Calculated properties

Q: What does r2SCAN give for TlCuHfSe3 in Cmcm?
A: The ΔE(VB1–VB2) is 0.26 eV.

Q: What does r2SCAN+rVV10 give for Rb3Ac2BiS6 in C2/m?
A: The ΔE(VB1–VB2) is 0.16 eV.

Task: estimate the r2SCAN result for KCd4V3O12 in Cc.
Answer: ΔE(VB1–VB2) 0.00 eV

Task: estimate the r2SCAN+rVV10 result for C11H20Cl3NO3 in P21.
Answer: ΔE(VB1–VB2) 0.00 eV

Q: What does r2SCAN give for MgCdSnF6 in P312?
A: The ΔE(VB1–VB2) is 2.43 eV.

Q: What does r2SCAN give for Tl2Ba3UO9 in P-3m1?
A: The ΔE(VB1–VB2) is 0.00 eV.

Q: What does r2SCAN+rVV10 give for BaAg2GeSe2S2 in C2?
A: The ΔE(VB1–VB2) is 1.42 eV.

Q: What does r2SCAN give for ScIn2AlO6 in R3?
A: The ΔE(VB1–VB2) is 0.00 eV.

Q: What does r2SCAN+rVV10 give for Sr2BiSbS5 in Cmc21?
A: The ΔE(VB1–VB2) is 1.08 eV.

Q: What does r2SCAN give for ThAl4C4 in I4/m?
A: The ΔE(VB1–VB2) is 0.00 eV.

Q: What does r2SCAN+U give for Mg2NiO4 in Imma?
A: The ΔE(VB1–VB2) is 0.11 eV.

Task: estimate the r2SCAN+rVV10 result for Ba2PoI2 in P-3m1.
Answer: ΔE(VB1–VB2) 0.00 eV

Task: estimate the r2SCAN result for RbBa(BF4)F2 in P1.
Answer: ΔE(VB1–VB2) 0.07 eV

Task: estimate the r2SCAN+rVV10 result for Sr4HfP4 in P-43n.
Answer: ΔE(VB1–VB2) 0.00 eV

Q: What does r2SCAN+rVV10 give for PrHIBr in P-3m1?
A: The ΔE(VB1–VB2) is 0.10 eV.

Q: What does r2SCAN+rVV10 give for C10H14F3NO3S in P21?
A: The ΔE(VB1–VB2) is 0.19 eV.